Computed values

rhombohedral ordered Ge0.125Si0.875 in R-3m (+0.8% (0001) biaxial strain) was studied in r²SCAN, where its volume equals 21.8 Å^3/atom.